PBEsol ΔSCF on r²SCAN+rVV10 geometries run on bare (111)-oriented silver surface, surface Ag atom (bonded to 2 H and 9 Ag; 0.1 Å above the adsorbate-free surface's top heavy atom) beside the adsorbed product of the step H2 → H* + H* (H2 dissociates at a bond to H), coverage = 0.87/nm2 (remark: the product may have lower forms) finished: core-level Ag 3d5/2 binding energy (from the Fermi level, calibrated to one measured line) = 368.43 eV, core-level Ag 3d5/2 binding-energy shift (relative to the substrate's own line) = 0.11 eV